| Compound | Space group | Method | Remark | Mixing energy relative to Ca4Mg3 and Ca4Zn3 in the I4/mmm structure [meV/atom] |
|---|---|---|---|---|
| Ca8Mg3Zn3 | #38 | GAM | doubtful: it includes the strain energy of another functional's geometry | -6.516 |